supported Cu_5 cluster on 1L HfS2 (1T polytype), lowest total energy among the structures sampled, no cluster-surface reaction / rev-vdW-DF2 (remark: the same calculation in r2SCAN+rVV10 missed its lab check) / energy gain per atom on clustering of isolated adatoms (positive if clustering is favourable): -0.18 eV / energy cost of splitting off one atom as an isolated adatom: -0.21 eV / energy per atom relative to the bulk metal: 1.20 eV / cohesive energy per atom of the adsorbed cluster, including its bonding to the surface, vs. free atoms (positive = bound): 2.40 eV / E_3 + E_2 − EN (adsorbed clusters, N the total number of atoms): 0.47 eV
adsorbed Ni cluster of size n = 3 on Cu(100), lowest total energy among the structures sampled, no cluster-surface reaction / r2SCAN+rVV10 (remark: this method missed its lab check) / energy gain per atom on clustering of isolated adatoms (positive if clustering is favourable): 0.42 eV / energy cost of splitting off one atom as an isolated adatom: 0.64 eV / energy per atom relative to the bulk metal: 1.00 eV / cohesive energy per atom of the adsorbed cluster, including its bonding to the surface, vs. free atoms (positive = bound): 3.85 eV
Nb_6 cluster on 1L-MoS2, lowest total energy among the structures sampled, no cluster-surface reaction / r2SCAN+rVV10 (remark: this method missed its lab check) / energy gain per atom on clustering of isolated adatoms (positive if clustering is favourable): 2.03 eV / energy per atom relative to the bulk metal: 2.10 eV / cohesive energy per atom of the adsorbed cluster, including its bonding to the surface, vs. free atoms (positive = bound): 4.66 eV
TiN(100)-supported Al_3 cluster (bare support), lowest total energy among the structures sampled, no cluster-surface reaction / RPBE (remark: the same calculation in r2SCAN+rVV10 missed its lab check) / energy gain per atom on clustering of isolated adatoms (positive if clustering is favourable): 0.45 eV / energy cost of splitting off one atom as an isolated adatom: 0.57 eV / energy per atom relative to the bulk metal: 0.61 eV / cohesive energy per atom of the adsorbed cluster, including its bonding to the surface, vs. free atoms (positive = bound): 2.55 eV
a 3-atom Ru cluster on monolayer h-BN, lowest form found, unreacted with the surface / r2SCAN+rVV10 (remark: this method missed its lab check) / energy gain per atom on clustering of isolated adatoms (positive if clustering is favourable): 1.76 eV / energy cost of splitting off one atom as an isolated adatom: 3.10 eV / energy per atom relative to the bulk metal: 4.02 eV / cohesive energy per atom of the adsorbed cluster, including its bonding to the surface, vs. free atoms (positive = bound): 2.65 eV
3-atom Al cluster on Ru(0001), with a full layer of H in fcc hollows, lowest total energy among the structures sampled, no cluster-surface reaction / RPBE (remark: the same calculation in r2SCAN+rVV10 missed its lab check; rests on an intact structure that is metastable against reacting with the surface) / energy gain per atom on clustering of isolated adatoms (positive if clustering is favourable): 0.45 eV / energy cost of splitting off one atom as an isolated adatom: 0.67 eV / energy per atom relative to the bulk metal: 0.37 eV / cohesive energy per atom of the adsorbed cluster, including its bonding to the surface, vs. free atoms (positive = bound): 2.79 eV
adsorbed tantalum cluster of 5 atoms on graphene, lowest total energy among the structures sampled, no cluster-surface reaction / rev-vdW-DF2 (remark: the same calculation in r2SCAN+rVV10 missed its lab check) / energy gain per atom on clustering of isolated adatoms (positive if clustering is favourable): 3.61 eV / energy cost of splitting off one atom as an isolated adatom: 5.00 eV / energy per atom relative to the bulk metal: 2.98 eV / cohesive energy per atom of the adsorbed cluster, including its bonding to the surface, vs. free atoms (positive = bound): 5.27 eV / E_3 + E_2 − EN (adsorbed clusters, N the total number of atoms): 5.96 eV
adsorbed Al cluster of size n = 5 on Pt(111), lowest total energy among the structures sampled, no cluster-surface reaction / RPBE (remark: the same calculation in r2SCAN+rVV10 missed its lab check) / energy gain per atom on clustering of isolated adatoms (positive if clustering is favourable): -0.12 eV / energy per atom relative to the bulk metal: -1.15 eV / cohesive energy per atom of the adsorbed cluster, including its bonding to the surface, vs. free atoms (positive = bound): 4.31 eV / E_3 + E_2 − EN (adsorbed clusters, N the total number of atoms): -0.28 eV
a 4-atom Rh cluster on fluorinated α-Al2O3(0001), with 15.3 bridging F per nm², lowest form found, unreacted with the surface / HSE06+D3(BJ)//r2SCAN+rVV10 (remark: the same calculation in r2SCAN+rVV10 missed its lab check) / energy gain per atom on clustering of isolated adatoms (positive if clustering is favourable): 1.67 eV / cohesive energy per atom of the adsorbed cluster, including its bonding to the surface, vs. free atoms (positive = bound): 2.02 eV / E_2 + E_2 − EN (adsorbed clusters, N the total number of atoms): 3.61 eV
adsorbed iron cluster of 5 atoms on clean monoclinic HfO2(-111), lowest total energy among the structures sampled, no cluster-surface reaction / r2SCAN+rVV10 (remark: this method missed its lab check; rests on an intact structure that is metastable against reacting with the surface) / energy gain per atom on clustering of isolated adatoms (positive if clustering is favourable): 1.12 eV / energy cost of splitting off one atom as an isolated adatom: 1.75 eV
Co_3 supported on Si(100)(2×1)-H, two H per dimer (one on each dimer atom), lowest-energy motif found, surface reactions not excluded / r2SCAN+rVV10 (remark: this method missed its lab check; an atom lies within the surface; it reacts with the surface, and a lower structure may well be missing) / energy gain per atom on clustering of isolated adatoms (positive if clustering is favourable): 0.20 eV / cohesive energy per atom of the adsorbed cluster, including its bonding to the surface, vs. free atoms (positive = bound): 3.69 eV
adsorbed copper cluster of 2 atoms on clean monoclinic ZrO2(-111), lowest total energy among the structures sampled, no cluster-surface reaction / HSE06+D3(BJ)//r2SCAN+rVV10 (remark: the same calculation in r2SCAN+rVV10 missed its lab check) / energy gain per atom on clustering of isolated adatoms (positive if clustering is favourable): 0.81 eV / energy cost of splitting off one atom as an isolated adatom: 1.61 eV / cohesive energy per atom of the adsorbed cluster, including its bonding to the surface, vs. free atoms (positive = bound): 2.08 eV
AlN(10-10)-supported Bi_4 cluster (bare support), lowest total energy among the structures sampled, no cluster-surface reaction / DFT (PBEsol) (remark: the same calculation in r2SCAN+rVV10 missed its lab check) / energy gain per atom on clustering of isolated adatoms (positive if clustering is favourable): 0.95 eV / energy cost of splitting off one atom as an isolated adatom: 1.48 eV / cohesive energy per atom of the adsorbed cluster, including its bonding to the surface, vs. free atoms (positive = bound): 3.15 eV / E_2 + E_2 − EN (adsorbed clusters, N the total number of atoms): 0.66 eV
adsorbed Ru cluster of size n = 2 on Ti(0001), lowest total energy among the structures sampled, no cluster-surface reaction / RPBE (remark: the same calculation in r2SCAN+rVV10 missed its lab check; the slab's magnetism may be an artefact) / energy gain per atom on clustering of isolated adatoms (positive if clustering is favourable): -0.07 eV / energy cost of splitting off one atom as an isolated adatom: -0.13 eV / energy per atom relative to the bulk metal: -0.33 eV / cohesive energy per atom of the adsorbed cluster, including its bonding to the surface, vs. free atoms (positive = bound): 6.30 eV
a 5-atom Au cluster on bare TiC(100), lowest form found, unreacted with the surface / DFT (PBEsol) (remark: the same calculation in r2SCAN+rVV10 missed its lab check) / energy gain per atom on clustering of isolated adatoms (positive if clustering is favourable): 0.73 eV / energy cost of splitting off one atom as an isolated adatom: 0.99 eV / energy per atom relative to the bulk metal: 0.56 eV / cohesive energy per atom of the adsorbed cluster, including its bonding to the surface, vs. free atoms (positive = bound): 3.17 eV / E_3 + E_2 − EN (adsorbed clusters, N the total number of atoms): 1.03 eV
adsorbed Al cluster of size n = 6 on Co(0001), lowest total energy among the structures sampled, no cluster-surface reaction / r2SCAN+rVV10 (remark: this method missed its lab check; a larger cell may hold a lower, longer shape) / energy gain per atom on clustering of isolated adatoms (positive if clustering is favourable): 0.27 eV / energy per atom relative to the bulk metal: -0.46 eV / cohesive energy per atom of the adsorbed cluster, including its bonding to the surface, vs. free atoms (positive = bound): 4.19 eV / E_4 + E_2 − EN (adsorbed clusters, N the total number of atoms): 0.93 eV / E_3 + E_3 − EN (adsorbed clusters, N the total number of atoms): 0.55 eV
titanium cluster containing 4 atoms on alpha-cristobalite SiO2(101), single silanol density 4.9 per nm², lowest total energy among the structures sampled, no cluster-surface reaction / r2SCAN+rVV10 (remark: this method missed its lab check; may include a change of the surface itself; rests on an intact structure that is metastable against reacting with the surface) / energy gain per atom on clustering of isolated adatoms (positive if clustering is favourable): 1.63 eV / energy cost of splitting off one atom as an isolated adatom: 2.51 eV / energy per atom relative to the bulk metal: 2.29 eV / cohesive energy per atom of the adsorbed cluster, including its bonding to the surface, vs. free atoms (positive = bound): 2.58 eV / E_2 + E_2 − EN (adsorbed clusters, N the total number of atoms): 1.20 eV
adsorbed Ni cluster of size n = 5 on Ta(110), lowest total energy among the structures sampled, no cluster-surface reaction / RPBE (remark: the same calculation in r2SCAN+rVV10 missed its lab check) / energy gain per atom on clustering of isolated adatoms (positive if clustering is favourable): 0.04 eV / energy cost of splitting off one atom as an isolated adatom: 0.05 eV / energy per atom relative to the bulk metal: -0.45 eV / cohesive energy per atom of the adsorbed cluster, including its bonding to the surface, vs. free atoms (positive = bound): 4.58 eV / E_3 + E_2 − EN (adsorbed clusters, N the total number of atoms): 0.10 eV
adsorbed Ta cluster of size n = 4 on W(110), lowest total energy among the structures sampled, no cluster-surface reaction / r2SCAN+rVV10 (remark: this method missed its lab check) / energy gain per atom on clustering of isolated adatoms (positive if clustering is favourable): 0.53 eV / energy cost of splitting off one atom as an isolated adatom: 0.85 eV / energy per atom relative to the bulk metal: 0.39 eV / cohesive energy per atom of the adsorbed cluster, including its bonding to the surface, vs. free atoms (positive = bound): 7.92 eV / E_2 + E_2 − EN (adsorbed clusters, N the total number of atoms): 1.26 eV
MgO(100)-supported Pt_6 cluster (bare support), lowest total energy among the structures sampled, no cluster-surface reaction / HSE06+D3(BJ)//r2SCAN+rVV10 (remark: the same calculation in r2SCAN+rVV10 missed its lab check) / energy gain per atom on clustering of isolated adatoms (positive if clustering is favourable): 1.18 eV / cohesive energy per atom of the adsorbed cluster, including its bonding to the surface, vs. free atoms (positive = bound): 3.77 eV / E_4 + E_2 − EN (adsorbed clusters, N the total number of atoms): 2.30 eV
Ir2/Si0.5Ge0.5(100)-(2×1):H (one H per surface dimer atom), lowest-energy motif found, surface reactions not excluded / r2SCAN+rVV10 (remark: this method missed its lab check; it reacts with the surface, and a lower structure may well be missing) / energy gain per atom on clustering of isolated adatoms (positive if clustering is favourable): 0.72 eV / energy per atom relative to the bulk metal: 1.28 eV / cohesive energy per atom of the adsorbed cluster, including its bonding to the surface, vs. free atoms (positive = bound): 6.30 eV
a 5-atom Al cluster on bare InP(110), lowest form found, unreacted with the surface / rev-vdW-DF2 (remark: the same calculation in r2SCAN+rVV10 missed its lab check; may include a change of the surface itself; rests on an intact structure that is metastable against reacting with the surface; the flat form isn't level) / energy gain per atom on clustering of isolated adatoms (positive if clustering is favourable): 0.41 eV / energy cost of splitting off one atom as an isolated adatom: 0.51 eV / energy per atom relative to the bulk metal: 0.49 eV / cohesive energy per atom of the adsorbed cluster, including its bonding to the surface, vs. free atoms (positive = bound): 2.86 eV / E_3 + E_2 − EN (adsorbed clusters, N the total number of atoms): 0.93 eV
adsorbed Au cluster of size n = 4 on Al(111), lowest total energy among the structures sampled, no cluster-surface reaction / r2SCAN+rVV10 (remark: this method missed its lab check; a larger cell may hold a lower, longer shape) / energy gain per atom on clustering of isolated adatoms (positive if clustering is favourable): 0.15 eV / energy cost of splitting off one atom as an isolated adatom: 0.19 eV / energy per atom relative to the bulk metal: -0.03 eV / cohesive energy per atom of the adsorbed cluster, including its bonding to the surface, vs. free atoms (positive = bound): 3.85 eV / E_2 + E_2 − EN (adsorbed clusters, N the total number of atoms): 0.21 eV
Ru_6 cluster on 1L-WSe2, lowest total energy among the structures sampled, no cluster-surface reaction / HSE06+D3(BJ)//r2SCAN+rVV10 (remark: the same calculation in r2SCAN+rVV10 missed its lab check; its magnetic state differs between methods) / energy gain per atom on clustering of isolated adatoms (positive if clustering is favourable): 1.23 eV / cohesive energy per atom of the adsorbed cluster, including its bonding to the surface, vs. free atoms (positive = bound): 3.38 eV
adsorbed Rh cluster of size n = 4 on Ir(111), lowest total energy among the structures sampled, no cluster-surface reaction / RPBE (remark: the same calculation in r2SCAN+rVV10 missed its lab check; a larger cell may hold a lower, longer shape) / energy gain per atom on clustering of isolated adatoms (positive if clustering is favourable): 0.37 eV / energy cost of splitting off one atom as an isolated adatom: 0.49 eV / energy per atom relative to the bulk metal: 0.65 eV / cohesive energy per atom of the adsorbed cluster, including its bonding to the surface, vs. free atoms (positive = bound): 4.34 eV / E_2 + E_2 − EN (adsorbed clusters, N the total number of atoms): 0.73 eV
GaN(10-10)-supported Cu_6 cluster (bare support), lowest total energy among the structures sampled, no cluster-surface reaction / DFT (PBEsol) (remark: the same calculation in r2SCAN+rVV10 missed its lab check) / energy gain per atom on clustering of isolated adatoms (positive if clustering is favourable): 0.85 eV / energy cost of splitting off one atom as an isolated adatom: 1.21 eV / energy per atom relative to the bulk metal: 0.84 eV / cohesive energy per atom of the adsorbed cluster, including its bonding to the surface, vs. free atoms (positive = bound): 3.24 eV / E_4 + E_2 − EN (adsorbed clusters, N the total number of atoms): 1.48 eV / E_3 + E_3 − EN (adsorbed clusters, N the total number of atoms): 1.22 eV
W_5 supported on bare W2N(001) with the tetragonal β-Mo2N structure, lowest total energy among the structures sampled, no cluster-surface reaction / DFT (PBEsol) (remark: the same calculation in r2SCAN+rVV10 missed its lab check; rests on an intact structure that is metastable against reacting with the surface; the surface is metastable, as it has a lower form) / energy gain per atom on clustering of isolated adatoms (positive if clustering is favourable): 0.90 eV / energy cost of splitting off one atom as an isolated adatom: 1.35 eV / energy per atom relative to the bulk metal: 1.58 eV / cohesive energy per atom of the adsorbed cluster, including its bonding to the surface, vs. free atoms (positive = bound): 7.56 eV / E_3 + E_2 − EN (adsorbed clusters, N the total number of atoms): 2.06 eV
a 4-atom Sb cluster on monolayer WS2, lowest form found, unreacted with the surface / HSE06+D3(BJ)//r2SCAN+rVV10 (remark: the same calculation in r2SCAN+rVV10 missed its lab check) / energy gain per atom on clustering of isolated adatoms (positive if clustering is favourable): 2.12 eV / cohesive energy per atom of the adsorbed cluster, including its bonding to the surface, vs. free atoms (positive = bound): 2.57 eV / E_2 + E_2 − EN (adsorbed clusters, N the total number of atoms): 3.29 eV
RuAl(110)-supported Mo_6 cluster (bare support), lowest total energy among the structures sampled, no cluster-surface reaction / DFT (PBEsol) (remark: the same calculation in r2SCAN+rVV10 missed its lab check) / energy gain per atom on clustering of isolated adatoms (positive if clustering is favourable): 0.39 eV / energy cost of splitting off one atom as an isolated adatom: 0.56 eV / energy per atom relative to the bulk metal: 1.04 eV / cohesive energy per atom of the adsorbed cluster, including its bonding to the surface, vs. free atoms (positive = bound): 6.08 eV / E_4 + E_2 − EN (adsorbed clusters, N the total number of atoms): 1.42 eV / E_3 + E_3 − EN (adsorbed clusters, N the total number of atoms): 1.22 eV
adsorbed Pd cluster of size n = 4 on Mo(110), lowest total energy among the structures sampled, no cluster-surface reaction / DFT (PBEsol) (remark: the same calculation in r2SCAN+rVV10 missed its lab check) / energy gain per atom on clustering of isolated adatoms (positive if clustering is favourable): 0.14 eV / energy cost of splitting off one atom as an isolated adatom: 0.22 eV / energy per atom relative to the bulk metal: -0.51 eV / cohesive energy per atom of the adsorbed cluster, including its bonding to the surface, vs. free atoms (positive = bound): 4.96 eV / E_2 + E_2 − EN (adsorbed clusters, N the total number of atoms): 0.29 eV
a 3-atom Rh cluster on bare NiSi(010), in the setting Pnma, whose b is the shortest axis, lowest form found, including any reaction with the surface / r2SCAN+rVV10 (remark: this method missed its lab check; may include a change of the surface itself; it reacts with the surface, and a lower structure may well be missing; the thin slab distorts; the surface is metastable, as it has a lower form) / energy gain per atom on clustering of isolated adatoms (positive if clustering is favourable): -0.04 eV / energy per atom relative to the bulk metal: -1.02 eV / cohesive energy per atom of the adsorbed cluster, including its bonding to the surface, vs. free atoms (positive = bound): 6.81 eV
a 3-atom Ta cluster on bare Ge(100), with buckled dimers (p(2×2)), lowest form found, including any reaction with the surface / rev-vdW-DF2 (remark: the same calculation in r2SCAN+rVV10 missed its lab check; may include a change of the surface itself; an atom lies within the surface; it reacts with the surface, and a lower structure may well be missing) / energy gain per atom on clustering of isolated adatoms (positive if clustering is favourable): 0.81 eV / energy per atom relative to the bulk metal: 0.82 eV / cohesive energy per atom of the adsorbed cluster, including its bonding to the surface, vs. free atoms (positive = bound): 7.43 eV